Computed values

Task: estimate the rev-vdW-DF2 result for the elementary step MoCl4* → MoCl3* + Cl* on Zn-covered Mo(110) with 14.3 preadsorbed Zn atoms per nm² (1.12 nm² cell) (remark: this method missed its lab check on clean surfaces' barriers).
Answer: activation barrier from the adsorbed reactant 0.57 eV, energy of the transition state relative to the gas-phase reactant -1.53 eV and energy of the transition state less that on the clean surface, both relative to the gas 4.04 eV

Q: What does r²SCAN+rVV10//rev-vdW-DF2 give for the formation of SiF2I* and an adsorbed fluorine atom from SiF3I* on silicon-terminated C49-type TiSi2(021) (Miller indices for a < c < b) (remark: the same calculation in rev-vdW-DF2 missed its lab check; the path may rise further; only an estimate, as no saddle converged)?
A: The activation barrier from the adsorbed reactant is 0.32 eV and the energy of the transition state relative to the gas-phase reactant is -0.01 eV.

Q: What does optB88-vdW//rev-vdW-DF2 give for the dissociation step *CH3N(CH)CH2 → *CH3NCH + *CH2 on the (111) facet of Cu (remark: the same calculation in rev-vdW-DF2 missed its lab check)?
A: The activation barrier from the adsorbed reactant is 1.39 eV.

Task: estimate the r²SCAN+rVV10//rev-vdW-DF2 result for AlF* -> Al* + F* on Al/Rh-terminated RhAl (110) (remark: the same calculation in rev-vdW-DF2 missed its lab check).
Answer: activation barrier from the adsorbed reactant 1.84 eV and energy of the transition state relative to the gas-phase reactant -1.58 eV

Task: estimate the rev-vdW-DF2 result for the reaction CoCl* → Co* + Cl* on Si-terminated CoSi2(111) precovered with 2.7 Co per nm² (1.12 nm² cell) (remark: this method missed its lab check on clean surfaces' barriers; the program warned about an electronic state).
Answer: activation barrier from the adsorbed reactant 0.12 eV, reverse activation barrier from the separately adsorbed products 0.05 eV and energy of the transition state less that on the clean surface, both relative to the gas -0.21 eV

Q: What does RPBE//rev-vdW-DF2 give for the elementary step SiH3SiH2SiH2(ad) → SiH2SiH2(ad) + SiH3(ad) on TiSi(210) terminated by Si atoms (axis order b < c < a) (remark: an adsorbate has partly split)?
A: The activation barrier from the adsorbed reactant is 0.55 eV.

Q: What does RPBE//rev-vdW-DF2 give for the reaction Ir(Me-amd)(CO)* → Ir(CO)* + Me-amd* on Al/Ir-terminated IrAl(110) (Me-amd: N,N'-dimethylacetamidinate)?
A: The activation barrier from the adsorbed reactant is 0.45 eV.

Task: estimate the rev-vdW-DF2 result for the reaction CH3C(CH2)CH3* → CH3C(CH2)CH2* + H* on Ru/Si-terminated CsCl-type RuSi(110) (remark: this method missed its lab check).
Answer: activation barrier from the adsorbed reactant 0.82 eV and energy of the transition state relative to the gas-phase reactant -0.01 eV

Q: What does RPBE//rev-vdW-DF2 give for the reaction COOH* → CO* + OH* on Al-terminated RuAl(100)?
A: The activation barrier from the adsorbed reactant is 0.84 eV.

Q: What does rev-vdW-DF2 give for Al(Me-amd)(C2H5)2(a) → Al(C2H5)2(a) + Me-amd(a) over Al3Sc(111) with Al/Sc termination (Me-amd: N,N'-dimethylacetamidinate) (remark: this method missed its lab check)?
A: The activation barrier from the adsorbed reactant is 0.22 eV and the energy of the transition state relative to the gas-phase reactant is -1.22 eV.

Task: estimate the RPBE//rev-vdW-DF2 result for the reaction CH3CHCH* → CH2CHCH* + H* on Si-terminated IrSi(011) (axes b < a < c).
Answer: activation barrier from the adsorbed reactant 1.01 eV

Q: What does RPBE//rev-vdW-DF2 give for the reaction SiH3N(C(CH3)(NCH3))(CH3)* → Me-amd* + SiH3* on Si-terminated NiSi2(111) (Me-amd: N,N'-dimethylacetamidinate) (remark: it probably has a faster way to split; the reactant is unbound in this method, so this means little)?
A: The activation barrier from the adsorbed reactant is 0.41 eV.

Task: estimate the r²SCAN+rVV10//rev-vdW-DF2 result for the reaction CH3I* → CH3* + I* on Si-terminated TaSi2(10-12) (remark: the same calculation in rev-vdW-DF2 missed its lab check).
Answer: activation barrier from the adsorbed reactant 0.72 eV and energy of the transition state relative to the gas-phase reactant 0.07 eV

Task: estimate the optB88-vdW//rev-vdW-DF2 result for the reaction CH2NCH* → CH2N* + CH* on Mo/Si-terminated tetragonal MoSi2(110) (remark: the same calculation in rev-vdW-DF2 missed its lab check).
Answer: activation barrier from the adsorbed reactant 0.90 eV

Q: What does r²SCAN+rVV10//rev-vdW-DF2 give for the reaction Co(cyclo[CCHCHCHCH])* → Co* + cyclo[CCHCHCHCH]* on Co(0001) (remark: the same calculation in rev-vdW-DF2 missed its lab check; the saddle has no imaginary mode on a rigid slab; its magnetic state may differ from rev-vdW-DF2's)?
A: The activation barrier from the adsorbed reactant is 0.69 eV.

Q: What does rev-vdW-DF2 give for cyclo[C(CH2CH3)CH2CH2CH2CH2]* → cyclo[C(CH2CH3)CH2CH2CH2CH]* + H* on Ir(111) (remark: this method missed its lab check)?
A: The activation barrier from the adsorbed reactant is 0.33 eV.

Q: What does r²SCAN+rVV10//rev-vdW-DF2 give for SiHCl(ads) → SiH(ads) + Cl(ads) on Si-terminated PtSi(011) (axes b < a < c) (remark: the same calculation in rev-vdW-DF2 missed its lab check)?
A: The activation barrier from the adsorbed reactant is 0.42 eV.

Task: estimate the r²SCAN+rVV10//rev-vdW-DF2 result for the elementary step CH3C(C)C(CH3)CO* + * → CH2C(C)C(CH3)CO* + H* on Ru(10-15) (remark: the same calculation in rev-vdW-DF2 missed its lab check).
Answer: activation barrier from the adsorbed reactant 0.07 eV

Task: estimate the RPBE//rev-vdW-DF2 result for BN* + * → B* + N* on Co/Si-terminated CoSi(100), with * a surface site (remark: the saddle has no imaginary mode on a rigid slab).
Answer: activation barrier from the adsorbed reactant 1.83 eV

Q: What does r²SCAN+rVV10//rev-vdW-DF2 give for the reaction Ti(C6H6)2* → Ti(cyclo[CCHCHCHCHCH])(C6H6)* + H* on Al-terminated γ-TiAl(110) (remark: the same calculation in rev-vdW-DF2 missed its lab check; the energy of spin polarization is rev-vdW-DF2's; the barrier may be too low, as DFT didn't follow the whole path; the slab's lower magnetic state isn't used)?
A: The activation barrier from the adsorbed reactant is 0.74 eV and the energy of the transition state relative to the gas-phase reactant is -0.01 eV.

Task: estimate the rev-vdW-DF2 result for the reaction SiCl2F* → SiCl2* + F* on Ni/Si-terminated NiSi(111) (remark: this method missed its lab check).
Answer: activation barrier from the adsorbed reactant 0.64 eV

Task: estimate the r²SCAN+rVV10//rev-vdW-DF2 result for the reaction iPr-amd* → CH3CH(CH2)NC(CH3)NCH(CH3)CH3* + H* on Al/Co-terminated CoAl(110) (iPr-amd: N,N'-diisopropylacetamidinate) (remark: the same calculation in rev-vdW-DF2 missed its lab check; the program warned about an electronic state; the slab's lower magnetic state isn't used).
Answer: activation barrier from the adsorbed reactant 0.28 eV

Q: What does optB88-vdW//rev-vdW-DF2 give for SiH2I(ads) → SiHI(ads) + H(ads) on Si-terminated NbSi2(10-12) (remark: the same calculation in rev-vdW-DF2 missed its lab check; a bond is so stretched that an adsorbate may be little more than its pieces; further bonds break past the saddle)?
A: The activation barrier from the adsorbed reactant is 0.24 eV.

Task: estimate the RPBE//rev-vdW-DF2 result for *N(CH3)2 → *CH3NCH2 + *H on t-WSi2(112) (tetragonal phase, Si-terminated).
Answer: activation barrier from the adsorbed reactant 1.34 eV

Task: estimate the RPBE//rev-vdW-DF2 result for the reaction Ta(NH3)Cp(CO)* → Ta(NH2)Cp(CO)* + H* on N-terminated ε-TaN(10-11) (remark: the barrier may be far too high, as the path may not begin at the reactant's lowest pose).
Answer: activation barrier from the adsorbed reactant 0.58 eV

Task: estimate the rev-vdW-DF2 result for dissociation of adsorbed Si3H8 into adsorbed SiH3SiH2SiH2 and an adsorbed H atom on Ni-terminated δ-Ni2Si(100) (axes b < a < c) (remark: this method missed its lab check; an adsorbate has partly split; the barrier may be too low, as DFT didn't follow the whole path; it probably has a faster way to split).
Answer: activation barrier from the adsorbed reactant 0.02 eV

Q: What does RPBE//rev-vdW-DF2 give for breakdown of Hf(HBr)(NH2)Br already adsorbed on Hf/N-terminated HfN(100) into Hf(NH2)Br* and HBr* (remark: the program warned about an electronic state; freeing the products takes more than this barrier; only an estimate, as no saddle converged; a reactant or product has no intact minimum)?
A: The activation barrier from the adsorbed reactant is 0.02 eV.

Task: estimate the rev-vdW-DF2 result for H2(ads) → 2 H(ads) on Rh(111) with 4.0 preadsorbed Cl atoms per nm² (1.01 nm² cell) (remark: this method missed its lab check on clean surfaces' barriers).
Answer: activation barrier from the adsorbed reactant 0.05 eV, reverse activation barrier from the separately adsorbed products 0.37 eV, energy of the transition state relative to the gas-phase reactant -0.29 eV and energy of the transition state less that on the clean surface, both relative to the gas 0.16 eV

Q: What does rev-vdW-DF2 give for the detachment of (CH3)3CNH from the Mo center of Mo((CH3)3CNH)(NH3)* yielding Mo(NH3)* and (CH3)3CNH* on the Mo/N termination of β-Mo2N(001) (remark: this method missed its lab check)?
A: The activation barrier from the adsorbed reactant is 0.70 eV.

Task: estimate the rev-vdW-DF2 result for the reaction Cu(hfac)2* → Cu(hfac)* + hfac* on Al-terminated θ-CuAl2(001) precovered with 2.7 C2H5 per nm² (1.83 nm² cell, hfac: hexafluoroacetylacetonate) (remark: this method missed its lab check on clean surfaces' barriers; the surface itself rearranges; it may split as it lands; DFT didn't follow the whole path).
Answer: activation barrier from the adsorbed reactant 0.35 eV

Q: What does RPBE//rev-vdW-DF2 give for the elementary reaction Ta(CH3CH(CH2)CH3)Cl4* → TaCl4* + CH3CH(CH2)CH3* on the Al termination of Al3Ta(110)?
A: The activation barrier from the adsorbed reactant is 0.70 eV.

Task: estimate the optB88-vdW//rev-vdW-DF2 result for the elementary step CHC* + * → C2* + H* on Ni(111) (remark: the same calculation in rev-vdW-DF2 missed its lab check).
Answer: activation barrier from the adsorbed reactant 1.35 eV